Calculated properties

At the r2SCAN+rVV10 level, the tetragonal IrO2(101)/tetragonal InPS4(100) interface shows a shortest distance across of 1.78 Å and an interface dipole of -0.92 eV. At the r2SCAN+rVV10 with HSE06 band edges level, Fm-3m Rh2P(111) on P-6m2 InSe(0001) (remark: this method failed a lab check: a barrier's change between two metals on one substrate) shows an electron barrier of 0.01 eV and a hole barrier of 1.09 eV. At the r2SCAN+rVV10 with HSE06 band edges level, a cubic YIr2(111)/hexagonal LiO(0001) stack (remark: this method failed a lab check: a barrier's change between two metals on one substrate) shows an electron barrier of 1.81 eV and a hole barrier of 2.56 eV. At the r2SCAN+rVV10 level, R-3m Sr3V2O8(0001) on R-3m Sb2Te3(0001) shows a work of separation of 0.29 J/m², a shortest distance across of 3.37 Å and an interface dipole of -0.56 eV. According to r2SCAN+rVV10 with HSE06 band edges, cubic LiCl(100) covered by rhombohedral GeTe(11-20) has a valence offset (film less substrate) of 3.34 eV and a conduction offset (film less substrate) of -3.85 eV. At the r2SCAN+rVV10 with HSE06 band edges level, the Mo0.25W0.75S2/HfSe2 vdW heterojunction (remark: this method failed a lab check: barrier for holes) shows a hole barrier from the lower sheet into the upper of 0.096 eV. According to r2SCAN, the Ni5Ga3/AlGaAs2(001) interface has an interface energy of 1.18 J/m². At the r2SCAN+rVV10 level, Fm-3m LaSb(100) on P-3m1 SnS2(0001) (remark: this method failed a lab check: work of separation) shows a work of separation of 0.61 J/m². At the r2SCAN+rVV10 with HSE06 band edges level, tetragonal ZnSiAs2(100) covered by cubic Ge(100), coincidence cell 3 (remark: this method missed its lab check) shows a valence offset (film less substrate) of 0.92 eV and a conduction offset (film less substrate) of -0.10 eV. According to r2SCAN with HSE06 band edges, WSi2 on Si(111), with segregated Ga (remark: this method failed its lab check) has an electron barrier of 0.65 eV and a hole barrier of 0.47 eV. According to HSE06+SOC, the Si0.875Ge0.03125Sn0.09375/Si heterojunction, strained to Si (110) has an electron barrier from the first layer into the second of 0.145 eV, a hole barrier from the first layer into the second of 0.451 eV, a theoretical first layer's gap of 0.527 eV and a theoretical second layer's gap of 1.123 eV. According to r2SCAN, P in place of Si at the interface of TiSi(010) on Si(110) (0.8×10¹⁴ per cm²) (remark: the contact is strongly strained; an idealized interface; this method failed its lab check) has a segregation energy (from the interior of Si) of -1.07 eV and a segregation energy (from the interior of TiSi) of -0.11 eV. According to r2SCAN+rVV10, the trigonal AgScSe2(10-10)/cubic PbTiO3(100) interface has a work of separation of 0.86 J/m², a shortest distance across of 2.15 Å and an interface dipole of 1.63 eV. According to r2SCAN+rVV10 with HSE06 band edges, P63/mcm Ti5Si3(0001) on R-3m YOF(0001) (remark: this method failed a lab check: a barrier's change between two metals on one substrate) has an electron barrier of 1.42 eV and a hole barrier of 5.24 eV. According to r2SCAN+rVV10, the monoclinic Cu2GeS3(010)/cubic InSb(110) interface has a work of separation of 0.54 J/m², a shortest distance across of 2.51 Å and an interface dipole of 0.67 eV. At the r2SCAN level, a crystalline WN/a-Al2O3 gate stack (remark: a learned potential made the glass) shows a work function of the parted electrode of 5.001 eV and a unrelaxed work of separation of 1.384 J/m². At the dielectric-dependent PBE0 level, a Si channel with an a-Be0.8Al0.2O1.1 dielectric (remark: a learned potential made the glass; this method failed its lab check) shows a theoretical insulator gap of 8.001 eV. At the r2SCAN with HSE06 band edges level, the HfRu/c-BN(001) interface (remark: this method failed its lab check) shows an electron barrier of 3.37 eV and a hole barrier of 2.42 eV. At the r2SCAN with HSE06 band edges level, Ga on AlGaN2(000-1) (remark: this method failed its lab check) shows an electron barrier of 1.88 eV and a hole barrier of 2.30 eV. At the r2SCAN+rVV10 with HSE06 band edges level, I-42m Cu2CdSiTe4(001) on Fm-3m GeTe(100) shows a valence offset (film less substrate) of -0.44 eV and a conduction offset (film less substrate) of 0.42 eV. According to r2SCAN, crystalline Zr3HfN4 on amorphous ZrO2 with 4.5 O/nm² between them (remark: a learned potential made the glass) has a work function of the parted electrode of 5.434 eV. At the HSE06+SOC level, the SiGe (Ge fraction 0.34375)/SiGe (Ge fraction 0.53125) heterojunction, strained to Si (001) shows an electron barrier from the first layer into the second of 0.074 eV, a hole barrier from the first layer into the second of -0.192 eV, a theoretical first layer's gap of 0.875 eV and a theoretical second layer's gap of 0.758 eV. At the r2SCAN level, a GaN channel with an a-Ge0.6Zr0.4O2 dielectric (remark: a learned potential made the glass) shows an insulator density of 4.156 g/cm³ and an insulator's optical permittivity of 3.186. At the dielectric-dependent PBE0 level, amorphous Hf0.6Ga0.4O1.1N0.47 on 4H-SiC (remark: a learned potential made the glass) shows a theoretical insulator gap of 4.315 eV.